First-principles data

Crystal, Case, Method, Smallest carbon-carbon bond distance [Å], Longest bond distance R(C–C) [Å], Shortest C–H bond distance [Å], max. C-H bond distance [Å]
gaseous CH2tBu⁻, "singlet, anion of: neopentyl radical", ωB97X-D3(BJ), 1.533, 1.555, 1.102, 1.115